First-principles data

A vacant N site (Va$_{\mathrm{N}}$) in wurtzite gallium mononitride (charge +2, spin 1/2, about C3v symmetry, nucleus: Ga with 3 N at 1.89 to 1.90 Å, with the most spin, mean of 3 alike) was studied in PBEsol on HSE06 geometries (remark: this charge is never the stable one), where its ⁶⁹Ga nuclear quadrupole coupling eQV_zz/h equals 80.6 MHz and its net unpaired spin inside the atomic Voronoi polyhedron equals 0.148 electrons.
Within hybrid DFT (HSE06), N on O's site in β-Ga2O3 (C2/m) (charge +2, spin 1/2, on the O site with 3 Ga at a mean 1.91 Å, about C1 symmetry, nucleus: Ga with 5 O at 1.92 to 2.09 Å and 1 N at 2.10 Å, 2.1 Å from the atom with the most spin) is found to have a ⁶⁹Ga nuclear quadrupole coupling eQV_zz/h of -6.91 MHz, a η of 0.58, a net unpaired spin inside the atomic Voronoi polyhedron of -0.001 electrons, an integrated s spin density inside the atomic PAW sphere of -0.003 electrons, a l = 1 component of the spin population in the atom's PAW sphere of -0.003 electrons and a d-projected spin magnetization within the atom's PAW sphere of 0.003 electrons.